Calculated properties

| Crystal | Case | Method | Remark | Result |
|---|---|---|---|---|
| α-cristobalite SiO2(101) with 4.9 single silanols per nm² | etch step (*O)3SiF + SF4(g) → (*O)2SiF2 + *OSF3 (SF4 breaking the Si-O back bond), 1.63 nm² cell | HSE06-D3(BJ)//r²SCAN+rVV10 with a CCSD(T) cluster correction | not checked against measurements | reactant adsorption energy (negative if bound) -0.52 eV; ΔE (separated reactants → product) 0.57 eV |
| clean Si(001)-(2×1) with one top-layer Ge neighbour that is not bonded to the reaction site, at the nearest like site | reaction SiH4(g) → SiH3* + H* (dissociative adsorption) at the two atoms of one dimer (bare Si and bare Si), 2.36 nm² cell | HSE06-D3(BJ)//r²SCAN+rVV10 | not checked against measurements | adsorption energy before reaction (negative if bound) -0.55 eV; reaction energy ΔE, separated reactants → product -2.30 eV |